First-principles data

- Br-transfer step from adsorbed SiBr(CH3)3 to the Mo(110) surface, SiBr(CH3)3* → Si(CH3)3* + Br*: harmonic transition-state theory on rev-vdW-DF2 (remark: this method missed its lab check on barriers) log10 of the forward rate constant in s⁻¹ (200 °C) 9.6, log10 of the forward rate constant in s⁻¹ (300 °C) 10.1, log10 of the forward rate constant in s⁻¹ (400 °C) 10.4, log10 of the backward rate constant in s⁻¹ (300 °C, per site at unit coverages) -4.1, log10 of the reaction probability per collision from the gas (300 °C) 0.0
- the reaction CH3C(CH)OH* → CH2C(CH)OH* + H* on Ru(0001): harmonic transition-state theory on optB88-vdW//rev-vdW-DF2 (remark: the same calculation in rev-vdW-DF2 missed its lab check on barriers) log10 of the forward rate constant in s⁻¹ (200 °C) 6.5, log10 of the forward rate constant in s⁻¹ (300 °C) 7.7, log10 of the forward rate constant in s⁻¹ (400 °C) 8.6, log10 of the backward rate constant in s⁻¹ (300 °C, per site at unit coverages) 5.9
- BHOC(CF3)(CHC(CF3)(O))_ad → hfac_ad + BH_ad at the iridium (111) surface, hfac: hexafluoroacetylacetonate: harmonic transition-state theory on optB88-vdW//rev-vdW-DF2 (remark: the same calculation in rev-vdW-DF2 missed its lab check on barriers) log10 of the forward rate constant in s⁻¹ (200 °C) 2.7, log10 of the forward rate constant in s⁻¹ (300 °C) 4.4, log10 of the forward rate constant in s⁻¹ (400 °C) 5.6, log10 of the backward rate constant in s⁻¹ (300 °C, per site at unit coverages) 5.8
- the reaction RhCp(CO)2* → RhCp(CO)* + CO* on Rh(111) precovered with 1.3 (Cp) per nm², 1.57 nm² cell: harmonic transition-state theory on RPBE//rev-vdW-DF2 (remark: it may split as it lands; may be too fast, as any rise to the separated fragments isn't counted) log10 of the forward rate constant in s⁻¹ (200 °C) 12.0, log10 of the forward rate constant in s⁻¹ (300 °C) 12.2, log10 of the forward rate constant in s⁻¹ (400 °C) 12.3
- Mo(PF3)4* → Mo(PF3)3* + PF3* on the Si-terminated (10-11) surface of hexagonal MoSi2: harmonic transition-state theory on rev-vdW-DF2 (remark: this method missed its lab check on barriers) log10 of the forward rate constant in s⁻¹ (200 °C) 7.0, log10 of the forward rate constant in s⁻¹ (300 °C) 8.0, log10 of the forward rate constant in s⁻¹ (400 °C) 8.7, log10 of the backward rate constant in s⁻¹ (300 °C, per site at unit coverages) -5.9